First-principles data

D019 GaFe3, (10-10) surface plane
functional: r²SCAN
surface energy: 1.75 J/m2

triclinic AgIn8P7F48 (space group P1), (010) surface plane
functional: r²SCAN
surface energy: 0.07 J/m2

hexagonal Sn3La5C (space group P63/mcm), (10-12) surface plane
functional: r²SCAN
surface energy: 0.78 J/m2

tetragonal SnTi2PbO6 (space group P4mm), (210) surface plane
functional: r²SCAN
surface energy: 0.91 J/m2

trigonal CuNiFeGe2 (space group P3m1), (0001) surface plane
functional: r²SCAN
surface energy: 1.08 J/m2

MnAl3 (space group P-6m2), (10-12) surface
functional: r²SCAN
surface energy: 1.38 J/m2

monoclinic Ag2P3 (space group C2/m), (111) surface plane
functional: r²SCAN
surface energy: 0.64 J/m2

monoclinic Ti2Sc2O7 (space group C2/m), (111) surface plane
functional: r2SCAN+rVV10
surface energy: 1.18 J/m2

monoclinic SnCdAg2SeS3 (space group Cm), (11-2) surface plane
functional: r²SCAN
surface energy: 0.43 J/m2

Zr2Ni3Si (space group P63/mmc), (20-23) surface, no spin
functional: r²SCAN
surface energy: 2.14 J/m2

tetragonal AlCr4 (space group I4/m), (310) surface plane
functional: r²SCAN
surface energy: 2.55 J/m2

Cu4Mo5O17 (space group P-1), (1-10) surface
functional: r²SCAN
surface energy: 0.40 J/m2

tetragonal PbBe2SiP4 (space group I-4), (100) surface plane
functional: r²SCAN
surface energy: 0.95 J/m2

monoclinic AlGaAg2O4 (space group P2/c), (001) surface plane
functional: r²SCAN
surface energy: 0.90 J/m2

monoclinic Nb2P4O15 (space group P21), (10-2) surface plane
functional: r²SCAN
surface energy: 0.71 J/m2

tetragonal PbNiMg4 (space group P4/nbm), (101) surface plane, nonmagnetic calculation
functional: r²SCAN
remark: perhaps lowered by a distortion
surface energy: 0.66 J/m2

orthorhombic AlYC (space group Cmcm), (101) surface plane
functional: vdW-DF3-opt2
surface energy: 1.09 J/m2

olivine-type Mg2SiS4, (100) surface plane
functional: r2SCAN+rVV10
surface energy: 0.60 J/m2

trigonal Zr5K4O12 (space group P-3m1), (01-12) surface plane
functional: r²SCAN
surface energy: 1.10 J/m2

AlB2-type Al2Th, (10-11) surface plane
functional: LDA
surface energy: 1.46 J/m2

monoclinic Sc2SeS2 (space group C2/m), (131) surface plane
functional: r²SCAN
surface energy: 0.52 J/m2

tetragonal AlCo2Fe2 (space group I4/mmm), (118) surface plane
functional: r²SCAN
surface energy: 2.57 J/m2

rhombohedral NbTa11N12 (space group R32), (11-20) surface plane
functional: r²SCAN
surface energy: 3.02 J/m2

tetragonal WZr2Si2 (space group P4/mbm), (111) surface plane
functional: r²SCAN
surface energy: 2.33 J/m2

tetragonal InHg2CuS4 (space group I-4), (102) surface plane
functional: r2SCAN+rVV10
surface energy: 0.53 J/m2

Gd3Pd6Ga2 (space group Im-3m), (100) surface
functional: r²SCAN
surface energy: 1.35 J/m2

orthorhombic BeSiAsP (space group I212121), (211) surface plane
functional: r2SCAN+rVV10
surface energy: 1.29 J/m2

triclinic RuHf7BaO16 (space group P1), (1-20) surface plane
functional: r²SCAN
remark: may be polar
surface energy: 0.97 J/m2

chalcopyrite SnCdAs2 (space group I-42d), (110) surface plane
functional: r²SCAN
surface energy: 0.56 J/m2

tetragonal NbTiCrO6 (space group P42nm), (110) surface plane
functional: r2SCAN+U+rVV10
surface energy: 1.35 J/m2

cubic RuO4, (311) surface plane
functional: r²SCAN
surface energy: 0.07 J/m2

Y2Ni5Cu5 (space group Pmmm), (102) surface, no spin
functional: RPBE
surface energy: 1.46 J/m2